MoC (P-6m2), on the lattice of VC / r²SCAN / C13: 327.9 GPa / C33: 1327 GPa / C44: 365.3 GPa / Voigt-Reuss-Hill Poisson ratio ν$_{VRH}$: 0.256 / longitudinal wave velocity of the polycrystalline aggregate: 10.17 km s⁻¹ / aggregate shear-wave velocity V$_S$: 5.823 km s⁻¹ [measured: unstrained MoC (phase not stated): Poisson's ratio = 0.2038 (298 K, sample density 7.60 g/cm3, not fully dense)]
NaBaHgBi intermetallic (F$\bar{4}$3m), +0.5% biaxial strain in the (111) plane / GW (G0W0@r²SCAN) / calculated band-gap energy: 1.2 eV
Ga$_4$B$_3$N$_7$ (R3m) / PET-OMat-S (machine-learned potential) / Hill shear modulus: 91.47 GPa / Young's modulus E in the Hill approximation: 240.4 GPa / C11: 297.8 GPa / C12: 201.8 GPa / C13: 96.86 GPa / C33: 578.0 GPa
ZnV$_2$Se$_4$ (zinc vanadium selenide) (C2/m), +1.5% biaxial strain in the (001) plane, other dimensions held / r²SCAN / calculated band-gap energy: 0.0 eV